Computed values

r2SCAN run on ZnCd₅Se₂Te₄ (space group P3m1, No. 156) finished: length of lattice vector a = 4.483 Å, unit cell dimension c = 22.01 Å
LDA+U run on MgV2O2F8, neutral V vacancy in a sheet, 26-atom cell (remark: doubtful) finished: EA = 9.21 eV
r2SCAN run on PtCa₂Si (space group P2₁/m, No. 11) finished: computed Eg = 0.00 eV
r2SCAN run on (101̄0)-oriented Bi₂AsTe surface (space group R3̄m, No. 166), d_slab = 3.9 Å finished: avg. NN distance rNN = 2.803 Å, slab thickness between the outermost nuclei = 3.425 Å, separation of the closest pair of atoms = 2.634 Å
HSE06 run on BaFeCuGa5 (space group C2/m) finished: density of states N(E) averaged over approximately EF ± 0.4 eV = 0.296 states/eV per atom, spin polarization near the Fermi level = -7.03 %, max. atomic spin moment ms = 2.828 Bohr magnetons
LDA run on PtNi, film, in (001) orientation,, thickness ≈ 8 Å finished: net magnetic moment μ = 0.45 μB per atom
HSE06 run on (100)-oriented RuV₇ surface (space group I4/mmm, No. 139), d_slab = 6.3 Å finished: computed Eg = 0.00 eV
HSE06 run on TiZr₂GeO₈ (space group Cmmm, No. 65) finished: length of lattice vector a = 6.551 Å, lattice parameter b = 6.667 Å, unit cell dimension c = 6.192 Å, crystallographic density Dx = 5.293 g/cm³, avg. NN distance rNN = 1.945 Å, separation of the closest pair of atoms = 1.889 Å
r2SCAN run on La₂CaSe₄ (space group P2/m, No. 10), neutral H in an interstitial position, 28-atom supercell finished: largest displacement of a host atom = 0.197 Å
mBEEF run on CaCl2 (space group P42/mnm), (101) surface, 6.9 Å film finished: EA = 2.24 eV
HSE06 run on MnVCa₂O₇ (space group Cm, No. 8), neutral O-site vacancy (site 2 of 5), 33-atom supercell finished: average outward displacement of the defect's nearest neighbors = 0.694 Å, largest displacement of a host atom = 0.856 Å
WC run on D022 Al₃Ta, Pd incorporated on the Ta sublattice, 1 in every 9 substituted finished: density of states N(E) averaged over approximately EF ± 0.4 eV = 0.226 states/eV per atom
LDA run on Pd3Ge (space group I4/mcm) finished: density of states N(E) averaged over approximately EF ± 0.4 eV = 0.349 states/eV per atom
MS1 run on RhIrGe₄ (space group Fddd, No. 70) finished: density of states N(E) averaged over approximately EF ± 0.4 eV = 0.386 states/eV per atom
PBEsol run on Ga₁₂Mg (space group Im3̄, No. 204), neutral B in an interstitial position, 52-atom supercell finished: density of states N(E) averaged over approximately EF ± 0.4 eV = 0.395 states/eV per atom
HLE17 run on MnCs₃I₅ (space group I4/mcm, No. 140), Ra incorporated on the Cs sublattice (10-fold site), 1 in every 12 substituted (remark: doubtful) finished: total spin magnetic moment of the cell = 0.205 Bohr magnetons, max. atomic spin moment ms = 4.382 Bohr magnetons
r2SCAN run on Co₉FeIn₂N₃ (space group P3̄m1, No. 164) finished: ΔEf = -0.04 eV per atom
PET-OMat-S (machine-learned potential) run on NaLiCaBr4 (space group Cm) finished: GH = 5.39 GPa, isotropic Young's modulus in the Voigt–Reuss–Hill (VRH) scheme = 13.92 GPa, Γ-point frequency of the computational cell's topmost phonon branch = 250.1 cm-1, mixing energy relative to Li₂CaBr₄ and Na₂CaBr₄ in the C2/m structure = 13.70 meV/atom, Poisson's ratio (Hill) = 0.292, polycrystalline longitudinal sound velocity = 2.466 km s⁻¹
r²SCAN+SOC run on AuPt₉Nb₂ (space group P4/mmm, No. 123), neutral Pt-site vacancy (site 4 of 4), 24-atom supercell, referenced to the pure elements (remark: doubtful: it includes the strain energy of another functional's geometry) finished: formation energy E_f = 1.41 eV
r2SCAN run on InHf₂Te₄ (space group P2/m, No. 10), Nb incorporated on the Hf sublattice (site 1 of 2), 1 in every 8 substituted finished: density of states N(E) averaged over approximately EF ± 0.4 eV = 0.349 states/eV per atom
MACE-MPA-0 (machine-learned potential) run on (101̄0)-oriented SnAu₂In₂ surface (space group P3̄m1, No. 164), d_slab = 11.9 Å finished: γ_surf = 0.62 J/m²
r2SCAN run on Nb3Zr3GeSi2 (space group P-62m) finished: volume per atom = 18.4 Å³ per atom
PBEsol run on (111)-oriented In₂Pd surface (space group Fm3̄m, No. 225), d_slab = 18.3 Å finished: WF = 4.10 eV
HISS run on HfTaS3Se, sheet finished: computed max. energy gap near EF = 0.667 eV, computed electronic gap between occupied and empty levels = 0.000 eV